Calculated properties

the vapor-phase conversion of ScBr3 and SiH2Cl2 into ScBr2Cl and SiH2BrCl by exchange of ligands was studied in ωB97X-D3(BJ), where its reacting Sc-Br bond length in reactant 1 equals 2.41 angstrom, its Mayer bond order of the reacting Sc-Br bond in the first reactant equals 1.12, its Hirshfeld charge of Sc in the first reactant equals 0.59 e, its bond distance d(Si–Cl) (reactant 2, reacting bond) equals 2.04 angstrom, its MBO of the reacting Si–Cl bond in reactant 2 equals 1.18 and its Hirshfeld atomic charge q(Si) in the second reactant equals 0.35 e.

the gas-phase protolysis ScBr3 + HCOOH → Sc(HCOO)Br2 + HBr was studied in ωB97X-D3(BJ), where its reacting Sc-Br bond length in reactant 1 equals 2.41 angstrom, its Mayer bond order of the reacting Sc-Br bond in the first reactant equals 1.12, its Hirshfeld charge of Sc in the first reactant equals 0.59 e, its bond distance d(H–O) (reactant 2, reacting bond) equals 0.97 angstrom and its MBO of the reacting H–O bond in reactant 2 equals 0.95.

gaseous ScBr (name: scandium monobromide) was studied in ωB97X-D3(BJ) (remark: a ground state's spin is unsure), where its interatomic distance d(Sc-Br) equals 2.469 angstrom.